Simulation summary

r²SCAN run on Ta-site Pd in amorphous Ru50Ta50, sample mean, one value per site (remark: a learned potential made the glass) finished: Bader charge of Pd = -0.65 e, atoms-in-molecules (AIM) volume of Pd = 17.1 Å^3, magnetic moment per Pd atom = 0.0 Bohr magnetons, minimum interatomic distance to Pd = 2.61 Å
ωB97M-V//ωB97X-D3(BJ) run on gas-phase dissociation Ta(SiH3)Cl4⁺ (rearranged) → TaCl4 + SiH3⁺ (remark: not checked against measurements) finished: dissociation energy (T = 0 K) = 1.96 eV